Calculated properties

* thermal ALD cycle Mo(CO)6 / purge / H2 / purge for Mo on Mo(110), doses: 10 Pa for 2 s then 100 Pa for 10 s, with 5 s purges: a mean-field microkinetic model on optB88-vdW//rev-vdW-DF2 (worse than guessing on published processes) (remark: this model missed its lab check; the model has no sink for the precursor's carbon, so any that stays limits growth; saturation is unsure, as dense layers rebuild the surface; unlimited, CVD-like growth from an endless supply of gas, with solid C favoured) net Mo GPC at 300 °C 2600 atoms/nm²
* thermal atomic layer deposition of Mo2N from MoCl4 followed by NH3 and then H2 on the Mo/N-terminated (001) surface of β-Mo2N, doses: 10 Pa for 2 s then 100 Pa for 10 s then 100 Pa for 10 s, with 5 s purges: a mean-field microkinetic model on optB88-vdW//rev-vdW-DF2 (worse than guessing on published processes) (remark: this model missed its lab check; the model lacks some of a nitride's states, so a lack of growth may be false; saturation is unsure, as dense layers rebuild the surface; no growth of Mo2N; that may be false, as this functional puts deposition too far uphill) net Mo GPC at 100 °C 0.00 atoms/nm², net N GPC at 100 °C 0.00 atoms/nm², net Mo GPC at 200 °C 0.00 atoms/nm², net N GPC at 200 °C 0.00 atoms/nm², net Mo GPC at 300 °C 0.0058 atoms/nm², net N GPC at 300 °C 0.0058 atoms/nm²